Computed values

Q: What does r2SCAN-D4//ωB97X-D3(BJ) give for the gas-phase dissociation V(OiPr) → V + OiPr (remark: not checked against measurements; a ground state's spin is unsure)?
A: The bond dissociation energy at 0 K is 4.44 eV.

Q: What does r2SCAN ΔSCF on r2SCAN+rVV10 geometries give for an Al atom (bonded to O and 2 C, and to O of the surface) of intact adsorbed AlMe2(OiPr) on 0.25 ML O(fcc)/Ir(111)-(2×2) (0.98 nm⁻² coverage) (remark: not checked against measurements; at best metastable, as a reacted form is lower)?
A: The core-level Al 2p3/2 binding-energy shift (relative to Al bonded to O and 2 C in gaseous AlMe2(OiPr), after adding the adsorbate-free surface's work function) is -1.40 eV, the initial-state part of the Al 2p3/2 shift (relative to Al bonded to O and 2 C in gaseous AlMe2(OiPr), after adding the adsorbate-free surface's work function) is 0.59 eV and the final-state (screening) part of the Al 2p3/2 shift (relative to Al bonded to O and 2 C in gaseous AlMe2(OiPr), after adding the adsorbate-free surface's work function) is -1.99 eV.